Simulation summary

Compound	Symmetry	Theory	Remark	ΔE_f [eV/atom]	observed
V11Cu	Immm	PET-OMat-S (machine-learned potential)	-	0.03	-
SiO2	P6222	DFT (PBEsol)	-	-2.88	SiO2 (alpha, P3121): formation enthalpy = -910.94 kJ/mol (298 K)
rhombohedral Y₂IrPd₃	R3̄m, No. 166	HSE06 hybrid DFT	doubtful: it includes the strain energy of another functional's geometry	-0.86	-
rhombohedral Pd₃In₄	R3̄m, No. 166	vdW-DF2	-	-0.36	-
monoclinic Pd₈AgGe₂	C2/m, No. 12	MACE-MPA-0 (machine-learned potential)	-	-0.31	-
hexagonal CeZnCd	P6̄2m, No. 189	DFT (PBEsol)	-	-0.19	-
cubic Pb₇SnS₈	Fm3̄m, No. 225	DFT (PBEsol)	-	-0.54	-
tetragonal LaNbO₄	I4₁/amd, No. 141	WC	-	-3.18	-
hexagonal Ti₄NiGaN₂	P6̄m2, No. 187	BEEF-vdW	-	-1.05	-
TiBr2Cl	Amm2	N12	doubtful: it includes the strain energy of another functional's geometry	-1.33	-
monoclinic Li₃Y₃Pd₂PtSi₃	Cc, No. 9	DFT-LDA	doubtful: it includes the strain energy of another functional's geometry	-0.80	-
rhombohedral ordered Si₂.₅Ge₁.₅C	R3m, No. 160	GAM	doubtful: it includes the strain energy of another functional's geometry	0.50	-
tetragonal SrMoO₄	-	r2SCAN meta-GGA	doubtful: it includes the strain energy of another functional's geometry	-2.78	formation enthalpy = -2.67 eV/atom (298 K)
cubic NaSrHfNbO₆	F4̄3m, No. 216	HSE06 hybrid DFT	-	-3.09	-
tetragonal Ru₄Pd₄Ni	I4/mmm, No. 139	MACE-MPA-0 (machine-learned potential)	-	0.15	-
rhombohedral PtW₂Te₃Se₃	R3, No. 146	LAK	doubtful: it includes the strain energy of another functional's geometry	0.03	-
tetragonal U₂RhCd₈	P4/mmm, No. 123	DFT-LDA	doubtful: it includes the strain energy of another functional's geometry	0.23	-
YInPt2O7	Imma	r²SCAN+rVV10	-	-1.82	-
tetragonal FePd₂Al₃	P4/mmm, No. 123	optB88-vdW	doubtful: it includes the strain energy of another functional's geometry	-0.66	-
NbMo2Te6	C2/m	HSE06 hybrid DFT	doubtful: it includes the strain energy of another functional's geometry	-0.35	-
tetragonal Ni₄Pt₅Cu	P4/mmm, No. 123	HSE06 hybrid DFT	doubtful: it includes the strain energy of another functional's geometry	-0.32	-
orthorhombic BaLuLiS₂Te	Cmcm, No. 63	N12	doubtful: it includes the strain energy of another functional's geometry	-1.55	-
trigonal CoNi₄Ru₂Ge₄	P3m1, No. 156	PET-OMat-S (machine-learned potential)	-	-0.13	-
tetragonal IrSn₂	I4/mcm, No. 140	BEEF-vdW	doubtful: it includes the strain energy of another functional's geometry	-0.17	-